Calculated properties

| Crystal | System | Method | Remark | Result |
|---|---|---|---|---|
| glassy ZnSnO3 | B(i) defect, site-averaged, EF at the VBM, referenced to α-rhombohedral B | r²SCAN | the same calculation in HSE06 failed its lab check; a learned potential made the glass | formation energy in charge state +3 -6.71 eV |
| glassy SiO2 | As(O) defect, averaged over sites, EF = E_VBM, chemical potentials from black As and the O2 molecule | r²SCAN | the same calculation in HSE06 failed its lab check; a learned potential made the glass | formation energy in charge state +1 4.78 eV; formation energy in charge state 0 6.55 eV; formation energy in charge state -1 10.74 eV |